Calculated properties

formula	case	method	remark	result
gas-phase protolysis WH2Cp2 + HCOOH → WH2(HCOO)Cp + CpH	-	ωB97M-V//ωB97X-D3(BJ)	this method missed its lab check on activation energies; the saddle lies below the separated products	enthalpy barrier at 298 K with respect to the free reactants on the singlet potential energy surface 134.7 kJ/mol
gas-phase reaction Hf(CH3O)3Cp + HOSiH2OSiH2OH → Hf(OSiH2OSiH2OH)(CH3O)2Cp + CH3OH	second reactant: a molecular model of a pair of neighbouring silanols; surface modeled: silica	PW6B95-D3(BJ)//ωB97X-D3(BJ)	not checked against measurements; the saddle lies below the separated products; a proton relay through the neighboring OH wasn't searched, and can be far lower	enthalpy barrier at 298 K with respect to the free reactants on the singlet potential energy surface -51.0 kJ/mol
the gas-phase oxidative addition Ir(C2H4)Cp + CH3CH2I → Ir(C2H4)(C2H5)CpI	-	ωB97M-V//ωB97X-D3(BJ)	this method missed its lab check on activation energies; backside and radical paths weren't searched	enthalpy barrier at 298 K with respect to the free reactants on the singlet potential energy surface 13.4 kJ/mol
gas-phase reaction GaH2(CF3) → GaH + CHF3	-	PBE0-D3(BJ)	not checked against measurements	ΔH‡_298K for a single step 237.1 kJ/mol; entropy of activation at 298 K and 1 bar (one step) 8 J/(mol K)
the gas-phase reaction WBr5 + H2 → WHBr4 + HBr	-	ωB97M(2)//ωB97M-V	not checked against measurements; spin-orbit coupling is treated only roughly	single-step enthalpy barrier at 298 K from separated reactants 93.1 kJ/mol
gas-phase reaction Y(OMe)3 + H2O → Y(OH)(OMe)2 + MeOH	-	PBE0-D3(BJ)	not checked against measurements; the saddle lies below the separated products; the reactants first form a complex; the barrier from the reactants' complex may be much higher	single-step enthalpy barrier at 298 K from separated reactants -79.2 kJ/mol; ΔS^‡ of the elementary step at 298 K and 1 bar, vs. separated reactants -161 J/(mol K)
the gas-phase protolysis Co(acac)2 + HCOOH → Co(HCOO)(acac) + Hacac	Hacac: acetylacetone (enol), acac: acetylacetonate	PW6B95-D3(BJ)//ωB97X-D3(BJ)	the same calculation in ωB97M-V missed its lab check on activation energies; the saddle lies below the separated products	transition-state enthalpy relative to the free reactants at 298 K for the quartet pathway -7.7 kJ/mol
gas-phase reaction SiH3F → SiH2 + HF	-	r2SCAN-D4//PBE0-D3(BJ)	not checked against measurements; the saddle lies below the separated products	ΔH‡_298K for a single step 350.8 kJ/mol
the gas-phase reaction ScH3 + H2O → ScH2(OH) + H2	-	r2SCAN-D4//PBE0-D3(BJ)	not checked against measurements; the reactants first form a complex; the barrier from the reactants' complex may be much higher	single-step enthalpy barrier at 298 K from separated reactants -124.0 kJ/mol
metathesis reaction CuCl + SiH(CH3)3 → CuH + SiCl(CH3)3 in the gas phase	-	ωB97M-V//ωB97X-D3(BJ)	not checked against measurements; the saddle lies below the separated products	enthalpy barrier at 298 K with respect to the free reactants on the singlet potential energy surface -3.0 kJ/mol
gas-phase oxidative addition IrCp(CO) + H2O → IrHCp(OH)(CO)	-	PW6B95-D3(BJ)//ωB97X-D3(BJ)	the same calculation in ωB97M-V missed its lab check on activation energies; strong spin-orbit coupling is left out	enthalpy barrier at 298 K with respect to the free reactants on the singlet potential energy surface -27.5 kJ/mol
gas-phase reaction TaF4(NMe2) → TaHF4 + MeN=CH2	-	ωB97M(2)//PBE0-D3(BJ)	not checked against measurements; the saddle lies below the separated products	ΔH‡_298K for a single step 187.5 kJ/mol
gas-phase reaction AlH2(OMe) → AlH3 + HCHO	-	PBE0-D3(BJ)	not checked against measurements; the saddle lies below the separated products	ΔH‡_298K for a single step 182.9 kJ/mol; entropy of activation at 298 K and 1 bar (one step) -4 J/(mol K)
gas-phase oxidative addition WCp2 + SiH2Cl2 → WH(SiHCl2)Cp2	-	r2SCAN-D4//ωB97X-D3(BJ)	the same calculation in ωB97M-V missed its lab check on activation energies; spin-contaminated; strong spin-orbit coupling is left out	enthalpy barrier at 298 K with respect to the free reactants on the singlet potential energy surface 13.8 kJ/mol
gas-phase silylation SiHCl3 + SiHCl3 → Si2Cl6 + H2	-	PW6B95-D3(BJ)//ωB97X-D3(BJ)	not checked against measurements	enthalpy barrier at 298 K with respect to the free reactants on the singlet potential energy surface 280.9 kJ/mol
gas-phase formation of SiH3SiCl3 and HCl from SiCl4 and SiH4 by silylation	-	CCSD(T)//ωB97X-D3(BJ)	not checked against measurements	enthalpy barrier at 298 K with respect to the free reactants on the singlet potential energy surface 277.9 kJ/mol